DFT results

compound, space group, functional, result
Y4AgGa12, Im-3m, r²SCAN, average net Bader charge per Y atom 1.57 e; average net Bader charge per Ag atom -0.55 e; average net Bader charge per Ga atom -0.48 e
Y2FeIr4Ge3, P-4m2, r²SCAN, average net Bader charge per Y atom 1.83 e; average net Bader charge per Fe atom 0.53 e; average net Bader charge per Ir atom -1.25 e; average net Bader charge per Ge atom 0.26 e